CaCoCrWSe6 in P-1 was studied in r2SCAN, where its E_form equals -0.83 eV atom⁻¹. Within r²SCAN+U, Co2O3 (cobalt sesquioxide) in #12 is found to have a rigidity modulus of 63 GPa and a Young's modulus of 166 GPa. Li5MgSbTe2 in Imm2 was studied in r²SCAN+rVV10, where its D_calc equals 3.45 g/cc, its energy above the convex hull of competing phases equals 28 meV per atom and its E_coh per atom equals 2.96 eV atom⁻¹. Within r2SCAN, a Zr2Mn3Ge(21-30) slab in #194 is found to have a surface energy σ of 1.81 J m-2. Within derived from diffusion Monte Carlo on cohesion (with LDA's fixed nodes) and from the RPA on formation and cohesion (on r²SCAN's orbitals), BaSi(PO4)2 in #12 is found to have a RPA underbinding in the cohesive energy of 0.30 eV atom⁻¹. Within r2SCAN, BaHfWO6 in #2 is found to have an E_form of -3.12 eV atom⁻¹. Fe7Co8Sn in I4/mmm was studied in r²SCAN+DMFT at 600 K with a fixed double counting, paramagnetic, where its E_g (DMFT, paramagnetic) equals 0.0 eV, its largest instantaneous local magnetic moment along one axis from DMFT equals 2.71 Bohr magnetons and its largest dynamically screened local magnetic moment along a single axis in the paramagnetic phase (DMFT) equals 2.50 Bohr magnetons. Within r2SCAN, ScMo2N3 in C2/c is found to have a magnetic moment of 0.00 μB/atom. Ga2Ge3Bi5 in #6 was studied in PET-MAD, harmonic, on a structure that the potential relaxed and DFT didn't, where its wavenumber of the lowest-lying q = 0 optical phonon computed with an ML potential (negative for an unstable mode) equals -28 cm^-1, its ML-potential frequency of the top Gamma-point phonon excluding the LO shift equals 288 cm^-1, its minimum phonon frequency over cell-doubling q-points with a machine-learned interatomic potential (negative values denote imaginary frequencies) equals -28 cm^-1, its imaginary soft-mode frequency from an ML potential (most negative value, 0 if none) equals -28 cm^-1 and its maximum phonon frequency (machine-learning potential) equals 288 cm^-1. Within r²SCAN+U, FeO(OH) in R3m is found to have a highest magnetic moment on any atom of 3.97 Bohr magnetons, a magnetisation μ_0M of 0.00 T and a FM stabilisation energy against the most favourable competing order of -38 meV per magnetic atom. Experimentally, FeO(OH) (α (goethite), Pnma) has an ordered moment of 4 μB (for Fe). Experimentally, FeO(OH) (goethite, Pnma) has a saturation magnetisation of 0.0025 T (weak moment from uncompensated spins at vacancies). MgNiPd2 in #123 was studied in r2SCAN, where its bulk modulus B_0 equals 138 GPa. Within r2SCAN, Sr3TaO5 in #176 (remark: the magnetic order is undecided) is found to have a highest magnetic moment on any atom of 0.12 Bohr magnetons and a magnetisation μ_0M of 0.03 T. NiVO(AsO4) in #62 was studied in r²SCAN+U, where its rigidity modulus equals 68 GPa and its Young's modulus equals 177 GPa. WRu in #187 was studied in r2SCAN, where its mean atomic volume equals 14.7 Å³ per atom. CuFeSeS in #24 was studied in r²SCAN+rVV10, where its magnetic moment equals 0.00 μB/atom. CaLa3Mg5 in #164 was studied in r2SCAN, where its D_calc equals 3.51 g/cc, its energy above the convex hull of competing phases equals 13 meV per atom, its E_coh per atom equals 2.61 eV atom⁻¹ and its D(E_F) equals 0.85 per eV per atom. TaV4Mn in #216 was studied in r2SCAN, where its highest magnetic moment on any atom equals 3.41 Bohr magnetons, its magnetisation μ_0M equals 0.10 T, its magnitude of the spin polarization at the Fermi level equals 70 % and its FM stabilisation energy against the most favourable competing order equals 15 meV per magnetic atom. Within r²SCAN+U, V3As2O9 in P4bm (remark: the magnetic order is undecided) is found to have a magnetic moment of 0.07 μB/atom. Within r²SCAN+rVV10, 2H-tungsten sulfoselenide in #186 is found to have a mean atomic volume of 19.3 Å³ per atom. YZn4Ge2 in #166 was studied in r2SCAN, where its mean atomic volume equals 17.5 Å³ per atom. Within r2SCAN, Ag3VO4 (silver orthovanadate) in #161 is found to have an E_form of -1.23 eV atom⁻¹. a La5GdO8(01-16) slab in #156 was studied in r2SCAN, where its surface energy σ equals 0.81 J m-2. VO in Pmmn was studied in r²SCAN+DMFT at 600 K, paramagnetic, where its largest instantaneous local magnetic moment along one axis from DMFT equals 2.92 Bohr magnetons, its largest dynamically screened local magnetic moment along a single axis in the paramagnetic phase (DMFT) equals 2.80 Bohr magnetons and its E_g (DMFT, paramagnetic) equals 2.2 eV. Within r2SCAN, Na2Mn2GaTe5 in #5 is found to have a rigidity modulus of 7 GPa and a Young's modulus of 18 GPa. SnSiO4 in Cmcm was studied in r²SCAN+rVV10, where its E_form equals -2.39 eV atom⁻¹. Cr2Mn2Ir3Pt in #25 was studied in r2SCAN, where its magnetic moment equals 0.00 μB/atom. Ga5Ge3 in C2 was studied in r2SCAN, where its D_calc equals 5.57 g/cc, its energy above the convex hull of competing phases equals 67 meV per atom, its E_coh per atom equals 3.16 eV atom⁻¹ and its D(E_F) equals 0.22 per eV per atom. Within r²SCAN+rVV10, SmBe2ScS5 in #8 is found to have a mean atomic volume of 18.1 Å³ per atom. Within G0W0 from HSE06 with spin-orbit coupling, ZnSn2Sb2 in #141 (start: HSE06) is found to have a G₀W₀ margin of the topological class of 0.18 eV and a signed inversion gap at the G0W0 level (negative when bands are inverted) of -0.26 eV. Within r2SCAN, a La2Co3O7(10-2) slab in #4 is found to have a surface energy σ of 0.79 J m-2. SrNi4Si in P21/m was studied in r2SCAN, where its calculated electronic band gap equals 0.00 eV. AgTaS3 in #63 was studied in r²SCAN+rVV10, where its D_calc equals 6.97 g/cc, its energy above the convex hull of competing phases equals -29 meV per atom, its E_coh per atom equals 4.96 eV atom⁻¹ and its D(E_F) equals 0.02 per eV per atom. In the lab, AgTaS3 (phase not stated) shows a density of 6.82 g/cm³ (orthorhombic, layered).